Simulation summary

BBaO4Sb (Pnma) was studied in DFT-r2SCAN, where its average vibrational frequency of the barium atoms equals 97 cm⁻¹, its average vibrational frequency of the antimony atoms equals 157 cm⁻¹, its average vibrational frequency of the boron atoms equals 895 cm⁻¹ and its average vibrational frequency of the oxygen atoms equals 444 cm⁻¹.
half-Heusler BiCoZr was studied in DFT-r2SCAN, where its average vibrational frequency of the zirconium atoms equals 172 cm⁻¹, its average vibrational frequency of the cobalt atoms equals 202 cm⁻¹ and its average vibrational frequency of the bismuth atoms equals 114 cm⁻¹.
Ag3O (P-31m) was studied in DFT-r2SCAN, where its mean vibrational frequency equals 158 cm⁻¹, its Debye temperature from the mean lattice vibrational frequency equals 303 K, its maximum phonon gap equals 45 cm⁻¹, its phonon zero-point energy EZP equals 29.3 meV/atom and its constant-volume specific heat capacity at 298 K equals 0.276 J/(g K).
SZn (P63mc) was studied in DFT-r2SCAN, where its average vibrational frequency of the zinc atoms equals 152 cm⁻¹ and its average vibrational frequency of the sulfur atoms equals 275 cm⁻¹.